Calculated properties

crystal	space group	case	functional	remark	W-rich equilibrium activation enthalpy of diffusion via V_W, with its most stable site as the zero of energy [eV]	equilibrium activation energy Q for diffusion via W vacancies in the C-rich limit, measured from its lowest-energy site [eV]
WC	P$\bar{6}$m2, #187	In impurity, element-rich limits at μ$_{i}$ = μ$_{i}$(pure element) or where a vacancy formation energy reaches zero, other compounds neglected	RPBE on r2SCAN geometries	the same calculation in r2SCAN missed its lab check	9.22	8.82
W$_{2}$C	P$\bar{3}$1m, #162	Y impurity, element-rich limits at μ$_{i}$ = μ$_{i}$(pure element) or where a vacancy formation energy reaches zero, other compounds neglected	optB86b-vdW on r2SCAN geometries	the same calculation in r2SCAN missed its lab check	4.58	4.50